Computed values

According to SevenNet-l3i5 (machine-learned potential), NaGaSn (space group P63/mmc) (remark: doubtful: it relaxed to a cell whose proportions differ from the given one's by over 8%) has a Hill-averaged shear modulus G_H of 8.64 GPa, a Hill Young's modulus E_H of 22.97 GPa, an elastic constant C11 of 66.26 GPa, an elastic constant C12 of 33.54 GPa, an elastic constant C13 of 18.36 GPa and an elastic constant C33 of 13.73 GPa.

At the r2SCAN level, Sr2NiCuAs2 (strontium nickel copper arsenide) (space group P-6m2) shows a calculated energy band gap of 0.00 eV.

According to PET-OMat-S (machine-learned potential), IrSiGe (space group Pmn21) has a V/N of 16.6 Å³ per atom.

According to r2SCAN, the W-Cu-Ni compound WCu2Ni (space group Pmmm) has a V/N of 12.3 Å³ per atom.

According to r2SCAN, Cd3Be3Se5Te (space group P3m1) has a m_h* (harmonic average over directions) of 0.398 m_e.

According to SCAN+rVV10, Cd2Sc2O5 (space group R3m) (remark: doubtful: it includes the strain energy of another functional's geometry) has a formation energy of -2.63 eV per atom.

According to revTPSS, TiSnTaSe6 (titanium tin tantalum selenide) (space group P3m1) (under biaxial strain of +1% in the (10-10) plane) has a DOS near E_F (about ±0.2 eV) of 0.346 states/eV per atom.

According to rVV10, Au2BrI (space group P-421m) has a formation energy of -0.28 eV per atom.

According to r2SCAN+D3(BJ)-ATM+SOC, Sc6Bi2SbS3 (space group C2/m) (+1.6% uniaxial strain along [010], other dimensions held) has a DOS near E_F (about ±0.4 eV) of 0.487 states/eV per atom, a strain-induced change in total energy of 2.419 meV/atom and a uniaxial tensile stress (negative in compression) of 2.181 GPa.

At the r2SCAN level, Bi2Sb4O8S (space group P-1) shows an ε(0) of 41.6.

According to TASK, TaV2MoSe6 (tantalum vanadium molybdenum selenide) (space group R3) (at p = 5 GPa) (remark: doubtful) has a magnetic moment of 0.30 μB/atom.

According to PET-OMAD-S (machine-learned potential), WTi2Pt (space group P4/mmm) has an incompressibility of 192 GPa.